Computed values

harmonic transition-state theory on r²SCAN+rVV10//rev-vdW-DF2 gives the surface dissociation step O₂(ad) → 2 O(ad) on ruthenium(0001) with a pre-existing oxygen coverage of 11.8 atoms per nm² (lateral cell area: 1.02 nm²) (remark: the same calculation in rev-vdW-DF2 missed its lab check on clean surfaces' barriers) a log10 of the forward rate constant in s⁻¹ (200 °C) of 10.6, a log10 of the forward rate constant in s⁻¹ (300 °C) of 11.0, a log10 of the forward rate constant in s⁻¹ (400 °C) of 11.3 and a log10 of the backward rate constant in s⁻¹ (300 °C, per site at unit coverages) of -13.5.